DFT results

| Formula | Symmetry | Case | Theory | Result |
|---|---|---|---|---|
| Cu2Hg2SnO5 | P1 | - | r2SCAN+rVV10 | formation energy -0.94 eV per atom |
| Fe₂GaMn | P4/mmm | - | r2SCAN | density 7.78 g/cm³; energy above competing phases 30 meV/atom; cohesive energy 3.96 eV/atom; states at Fermi level 0.57 per eV per atom |
| S₅Sb₂Si | P1̄ | - | r2SCAN+rVV10 | volume 26.2 Å³ per atom |
| F₆Fr₃Sc | Fm3̄m | - | r2SCAN | density 5.87 g/cm³; energy above competing phases 10 meV/atom |
| NaLi2TlCd4Co2S8 | P-3m1 | - | r2SCAN | formation energy -0.80 eV per atom |
| monoclinic Mo₂O₈Zr | C2/c | (110) surface plane | r2SCAN | ionization energy 9.21 eV |
| CrNb₆O₇ | R3̄ | - | r2SCAN | formation energy -2.15 eV per atom |
| Zr2RuO6 | Pca21 | - | r2SCAN | magnetic moment 0.00 μB per atom |
| Ba₂CeO₆Pt | Fm3̄m | - | HSE06 | theoretical least direct gap 3.33 eV; density 7.93 g/cm³; energy above competing phases -42 meV/atom |
| Co₂PtW | Fm3̄m | - | r2SCAN | gain of a spin spiral over the lowest collinear order 0.0 meV per magnetic atom; twist of the spin spiral 0 ° per nm; angle from collinear of the spiral's nearest spins that turn 0.00 °; share of a twist's cost that competing couplings take away 10 % |
| GaSbSn | P6₃/mmc | - | r2SCAN+rVV10 | formation energy -0.06 eV per atom |
| AgCaLuTe₃ | R3m | - | r2SCAN+rVV10 | theoretical band gap 1.05 eV |
| HfSi₆ | Cmcm | - | r2SCAN | formation energy -0.09 eV per atom |
| Li2Cr2B4O9(OH)3 | P1 | - | r2SCANh | theoretical band gap 1.65 eV |
| CIn₄ | P2₁/m | - | r2SCAN | theoretical band gap 0.00 eV |
| Cu3MoO3 | C2/m | - | r2SCAN | formation energy -1.14 eV per atom |
| NaPdZn | Amm2 | - | r2SCAN | density 5.03 g/cm³; cohesive energy 2.54 eV/atom; states at Fermi level 0.297 per eV per atom |
| CMn₃Ta₃ | P4/mmm | - | r2SCAN | volume 14.7 Å³ per atom |
| brownmillerite Fe₂O₅Sr₂ | Pbcm | - | r2SCAN+U | shear modulus 57 GPa; Young's modulus 149 GPa |
| FeMn₃ | P4/mmm | (311) surface plane | r2SCAN | work function 4.05 eV |
| AlLaMn₃N₄ | P2₁/c | - | r2SCAN | density 5.57 g/cm³; energy above competing phases 164 meV/atom; cohesive energy 4.91 eV/atom |
| BiBr₆Fr₂Na | Fm3̄m | - | HSEsol | theoretical least direct gap 4.04 eV; density 5.18 g/cm³; energy above competing phases 4 meV/atom |
| OSi | Pmna | - | HSE06 | theoretical band gap 2.39 eV |
| NiPd2F6 | Pbcn | - | r2SCAN+U | largest atomic moment 1.72 μB; magnetisation 0.00 T; lead of parallel spins over the best other order -69.3 meV per magnetic atom |